r2SCAN run on Zr2CuAs4 (space group P-4m2), P_As center (site 1 of 3), 1 in 16 finished: cell length a = 3.747 angstrom, lattice parameter c = 9.178 angstrom, average of the 8 shortest interatomic distances from the doping site = 2.708 angstrom, atomic volume change ΔΩ/Ω0 = -0.643 %
r2SCAN run on delafossite CuGaO2 (space group R-3m), Mo substituting for Cu, 25% Mo finished: cell length a = 2.969 angstrom, lattice parameter c = 17.72 angstrom, average of the 2 shortest interatomic distances from the doping site = 2.053 angstrom, atomic volume change ΔΩ/Ω0 = 3.538 %
r2SCAN run on CaRuZn (space group C2/m) finished: cell length a = 9.247 angstrom, cell parameter along the b axis = 5.453 angstrom, lattice parameter c = 5.144 angstrom
r2SCAN run on HfZrC (space group P3m1), N_C center, 1 in 9 finished: cell length a = 3.298 angstrom, lattice parameter c = 5.358 angstrom, average of the 6 shortest interatomic distances from the doping site = 2.272 angstrom, atomic volume change ΔΩ/Ω0 = -0.745 %
r2SCAN run on Rb5AgO2Te (space group P4/mmm) finished: cell length a = 5.657 angstrom, lattice parameter c = 9.599 angstrom
r2SCAN run on C49 HfSi2, Pb_Si center (next to 4 Hf and 4 Si), 25% Pb finished: cell length a = 3.847 angstrom, cell parameter along the b axis = 14.98 angstrom, lattice parameter c = 3.817 angstrom, average of the 8 shortest interatomic distances from the doping site = 2.852 angstrom, atomic volume change ΔΩ/Ω0 = 13.26 %
r2SCAN run on Mg2TiO4 (space group P4122), Bi substituting for Ti, 1 in 4 finished: cell length a = 6.060 angstrom, lattice parameter c = 8.531 angstrom, average of the 6 shortest interatomic distances from the doping site = 2.204 angstrom, atomic volume change ΔΩ/Ω0 = 4.589 %
r2SCAN run on CoAuIn3 (space group P3m1), Sn_In center (9-fold site), 1 in 18 finished: cell length a = 4.514 angstrom, lattice parameter c = 5.543 angstrom, average of the 9 shortest interatomic distances from the doping site = 2.849 angstrom, atomic volume change ΔΩ/Ω0 = 0.130 %